According to r2SCAN+rVV10, a Fd-3m Ge (111)/Cccm SrGa2Te4 (010) junction has a separation work of 0.728 J m-2 and a closest atomic contact across the interface of 2.78 Å.
At the r2SCAN+rVV10 level, a Cmc21 BaMgF4 (010)/P63/mmc LaSeF (10-14) junction, fit 2 shows a separation work of 0.775 J m-2, a closest atomic contact across the interface of 2.43 Å and an interface dipole of 0.321 eV.
According to r2SCAN+rVV10, R-3c TeO3(01-12) on Pnnm FeP2(010) has a separation work of 4.49 J m-2, a closest atomic contact across the interface of 1.50 Å and an interface dipole of 3.25 eV.
At the r2SCAN+rVV10 level, Fm-3m Al(110) on Pnma BaCu2S2(101) (remark: this method failed a lab check: work of separation) shows a separation work of 1.19 J m-2.